crystal & space group & case & functional & remark & net spin moment [μB per atom] \\
\hline
ScCoCuIn intermetallic & F$\bar{4}$3m, #216 & - & N12 & doubtful & 0.03 \\
Co$_2$Pt$_3$ intermetallic & I4/mmm, #139 & (110) surface plane, d$_{slab}$ = 3.8 Å & HSE12s & - & 1.21 \\
francium vanadium telluride FrVTe$_2$ & C2/c, #15 & (001) surface plane, d$_{slab}$ = 5.6 Å & PBEsol & - & 0.50 \\
VIn3O6 & R3 & - & r2SCAN & - & 0.20 \\
Ni$_5$Co$_2$Cu$_4$ intermetallic & Cm, #8 & - & HSE06 & - & 0.71 \\
MnAl & Pm-3m & (110) surface, 18.5 Å film & HSE06 & - & 1.85 \\
titanium tantalum selenide TiTa$_2$Se$_4$ & C2/m, #12 & (010) surface plane, d$_{slab}$ = 8.5 Å & HSE06 & - & 0.23 \\
CoPt$_2$ intermetallic & I4/mmm, #139 & (100) surface plane, d$_{slab}$ = 4.0 Å & HSE06 & - & 1.08 \\
HfFeIr$_2$CoNiGa$_2$ & I2$_1$2$_1$2$_1$, #24 & - & BEEF-vdW & - & 0.41 \\
YFe$_4$Sn$_6$ intermetallic & - & film, in (001) orientation,, thickness ≈ 9 Å, indices referred to the ordered cell, Ge substituted for the outermost Sn & r2SCAN & - & 0.82 \\
magnesium iron germanide MgFe$_6$Ge$_4$ & R$\bar{3}$m, #166 & - & PBEsol & doubtful & 0.88 \\
V$_4$Fe$_5$Al intermetallic & P4/mmm, #123 & - & PBEsol & - & 0.24 \\
PtNi$_2$ intermetallic & - & film, in (010) orientation,, thickness ~11 Å, Fe replacing the outermost Ni atoms & HSE06 & - & 1.13 \\
neodymium phosphide NdP & Fm$\bar{3}$m, #225 & (001) surface plane, d$_{slab}$ = 11.5 Å & r2SCAN & doubtful: the cell isn't fully relaxed & 1.50 \\
Na$_3$Li$_3$ZnNi$_2$O$_6$ & P31m, #157 & - & r2SCAN & - & 0.27 \\
manganese tin telluride MnSn$_4$Te$_5$ & I4, #79 & - & PBEsol+SOC & not the ground state & 0.50 \\